Computed values

LDA run on Nb2Cs2I3Br3 (space group Amm2, #38) finished: theoretical E_gap = 0.7 eV
PBEsol run on NbTaHfN3 (space group P2_1/m, #11), uniaxial strain ∥ [100]: -2.4%, transverse dimensions constant finished: nearest-neighbor distance averaged over all atoms = 2.159 angstrom, distance from tantalum to the closest atom in its first coordination shell = 2.115 angstrom, maximum distance from Ta to its first-shell neighbors = 2.202 angstrom
PBE run on Pb2SnGe3 (space group I-4m2, #119), -0.75% biaxial strain parallel to (001) finished: density of states within about 0.2 eV of the Fermi energy = 0.155 states/eV per atom, elastic strain energy = 0.619 meV atom⁻¹, ⟨σ_∥⟩ (tension positive) = -0.418 GPa
PBE+U run on Lu2EuSe4 (space group Pnma, #62) finished: volume per atom = 27 Å3/atom
rev-vdW-DF2 run on MoNbS2Se2 (space group P-6m2, #187), -1.5% biaxial strain parallel to (0001) finished: cell parameter a = 3.264 angstrom, c lattice constant = 12.56 angstrom, mass per unit volume = 5.888 g/cm^3, nearest-neighbor distance averaged over all atoms = 2.498 angstrom, distance from niobium to the closest atom in its first coordination shell = 2.464 angstrom, maximum distance from Nb to its first-shell neighbors = 2.464 angstrom
LDA run on NiCoSi2 (space group Pmc2_1, #26), P = 6 GPa finished: density of states within about 0.2 eV of the Fermi energy = 0.337 states/eV per atom
HSE06@PBE run on MgPbO3 (space group R-3), at 5 GPa finished: theoretical E_gap = 2.6 eV
PBEsol run on Sn2LuCsO6 (space group Amm2, #38), P = 1.5 GPa finished: volume per atom = 14 Å3/atom
PBEsol run on CsCl-type AlTi finished: formation enthalpy = -0.3 eV/atom [experiment: AlTi (L10 (γ), P4/mmm): formation enthalpy -75.3 kJ/mol (298 K)]
LDA run on CsCl-type RuSi (remark: doubtful) finished: density of states within about 0.2 eV of the Fermi energy = 0.124 states/eV per atom
LAK run on ZrSiC2 (space group Cm, #8) (remark: doubtful: it includes the strain energy of another functional's geometry) finished: formation enthalpy = -0.1 eV/atom
PBEsol run on BSbO4 (space group I-4) finished: ε_s = 7